Simulation summary

optB86b-vdW predicts that a two-quintuple-layer α-In2Se3 slab with stacking sequence AcBbA-BcCaB and both tetrahedral sides adjoining the van der Waals gap (under a normal load of 1 GPa, stacking sequence read from the bottom, uppercase = anion) (remark: not checked against measurements; a layer's own planes slip at some shifts, so it may keep its form only by symmetry; sensitive to the choice of valence shells) has an interlayer spacing d (between the facing atomic planes) of 2.849 Å.
r2SCAN+rVV10 predicts that an antiparallel-stacked HfSe2 bilayer in the AbC AcB configuration (under a normal load of 8 GPa, stacking sequence read from the bottom, uppercase = anion) (remark: not checked against measurements) has an interlayer spacing d (between the facing atomic planes) of 2.627 Å, an out-of-plane potential difference (top minus bottom, in vacuum) of 76.3 mV, an interlayer shear mode of rigid layers of 24.6 cm-1, a rigid-layer breathing mode frequency of 56.1 cm-1, an atom-averaged electrostatic potential of the upper layer minus that of the lower layer of 56.2 mV and a 2D electron density lost by the bottom layer to the top layer of -1.86 ×10¹² cm⁻².